Calculated properties

amorphous InGaZnO4 of low density (5.53 g/cm³), O atom (bonded to 1 In, 1 Ga and 1 Zn; 2.73 Å from the defect) at an O vacancy holding one H (charge +1; as H on metal; the missing O was bonded to 3 In and 1 Ga; nearest metals Ga at 1.9 Å, In at 2.2 Å, In at 2.4 Å, In at 2.6 Å and Zn at 3.3 Å); r2SCAN (remark: such values missed their lab check; a learned potential made the glass; includes a lasting rearrangement of the glass); ¹⁷O quadrupolar coupling constant C_Q 5.16 MHz; η (EFG) 0.49